Calculated properties

Crystal & Symmetry & System & experiment & Method & Remark & Result \\
\hline
In2GaP2As & Imm2 & (010) surface, 18.4 Å film & - & HSE06@PBE & - & conduction band minimum below the vacuum level 3.93 eV \\
monoclinic Ag6NbVO8 & C2 & - & - & DFT-PBEsol & - & directional harmonic mean hole mass ⟨1/mh*⟩⁻¹ 1.303 m₀; energy relative to the composition-weighted average of Ag3VO4 and Ag3NbO4 in their C2/c forms 0.835 meV/atom \\
tetragonal PbGeTi2O6 & I4mm & - & - & DFT-r2SCAN & - & directional harmonic mean hole mass ⟨1/mh*⟩⁻¹ 0.744 m₀ \\
monoclinic Ta2VC3 & C2/m & - & - & DFT-PBEsol & - & electronic density of states near the Fermi level (within about 0.4 eV) 0.443 states/eV per atom \\
tetragonal LaPtGe & I4_1md & - & - & DFT-PBE & - & electronic density of states near the Fermi level (within about 0.2 eV) 0.629 states/eV per atom \\
monoclinic HfZrS3Te & Cm & atomically thin sheet, 1L nanosheet & - & DFT-PBE & doubtful & electronic density of states near the Fermi level (within about 0.2 eV) 0.116 states/eV per atom \\
hexagonal SnGe3 & P6_3mc & neutral Ge vacancy (next to 3 Ge and 1 Sn), supercell of 32 atoms, under germanium-rich conditions & - & WC & doubtful: it includes the strain energy of another functional's geometry & energy of formation 1.33 eV \\
tetragonal SrSnN2 & P4/nmm & - & - & DFT-PBE & - & unit-cell parameter a 4.020 Å; cell parameter along the c axis 8.488 Å; density 5.672 g/cm^3; average nearest-neighbor distance ⟨dNN⟩ 2.192 Å; minimum interatomic distance 2.053 Å \\
orthorhombic Ga3PSb2 (100) & Imm2 & film 6.2 angstroms in thickness & - & DFT (LDA) & - & conduction band minimum below the vacuum level 4.82 eV \\
cubic AlB3P4 & P-43m & - & - & DFT-PBEsol & - & volume per atom 13.7 A^3/atom \\
trigonal HfMoCN & P3m1 & - & - & MACE-MPA-0 (machine-learned potential) & - & wavenumber of the lowest-lying optical phonon at the Brillouin zone centre (negative if imaginary) 115.0 cm⁻¹ \\
Pa3Sb4 & I-43d & - & - & DFT-r2SCAN & - & formation energy from the elements -0.62 eV per atom \\
monoclinic Y2HfSiO7 (010) & Cm & film 13.8 angstroms in thickness & - & DFT-PBE & - & conduction band minimum below the vacuum level 1.68 eV \\
monoclinic RbNaH2O2 & Pm & N replacing O (5-fold site), +1% biaxial strain in the (001) plane (indexed on the ordered cell), 1 in 12 & - & DFT-r2SCAN & - & total spin moment per cell 1 Bohr magnetons; largest on-site spin moment 0.239 Bohr magnetons \\
orthorhombic Ta2O5 & Pmmn & - & Ta2O5 (orthorhombic): density = 8.02 g/cm³ (theoretical density) & DFT-PBE & - & unit-cell parameter a 3.870 Å; lattice parameter b 13.13 Å; cell parameter along the c axis 3.905 Å; density 7.398 g/cm^3; average nearest-neighbor distance ⟨dNN⟩ 1.923 Å; minimum interatomic distance 1.884 Å \\
W2Re & - & (001) film, about 13 Å thick ({110} on the underlying cubic axes) & - & DFT (LDA) & - & electronic DOS g(EF) 0.913 states/eV per atom \\
trigonal LiNbO3 (11-20) & - & film 7.7 angstroms in thickness & - & DFT-r2SCAN & - & γ_surf 1.32 J/m² \\
GeSi4C & Imm2 & neutral Si vacancy (site 1 of 4), 30-atom cell, from the pure elements & - & PET-MAD-S 1.6 (machine-learned potential) & - & energy of formation 1.50 eV \\
triclinic Hf2Sn2SeS7 & P1 & - & - & DFT-PBE & - & formation energy from the elements -0.81 eV per atom \\
kesterite Cu2ZnSnSe4 & - & Pd replacing Cu (site 1 of 2), 1 in every 8 substituted & - & DFT-PBE & - & unit-cell parameter a 5.760 Å; cell parameter along the c axis 11.66 Å; average distance from the dopant site to its 4 nearest neighbors 2.504 Å; ΔV/V (per-atom volumes) 0.722 % \\
rhombohedral MnBi2Te4 & R-3m & atomically thin sheet, 2 ML & - & optB88-vdW & - & conduction band minimum below the vacuum level 4.17 eV \\
ZrSi2 & Cmcm & (001) surface, 7.4 Å film & - & DFT-r2SCAN & doubtful: it includes the strain energy of another functional's geometry & γ_surf 1.57 J/m² \\
rhombohedral YAlO3 (11-20) & R-3c & film 10.6 angstroms in thickness & - & DFT-PBE & - & conduction band minimum below the vacuum level 2.44 eV \\
GeSi3O8 & Cmmm & (100) surface, 9.1 Å film & - & PBEsol+D3(BJ) & - & γ_surf 2.05 J/m² \\